DFT results

Al₁₁O₁₅N in P1 by the Bethe-Salpeter equation for an X-ray absorption spectrum (on r²SCAN's bands) => BSE-calculated cross-section σ at the first peak of the nitrogen K-edge NEXAFS spectrum 1.22 Mb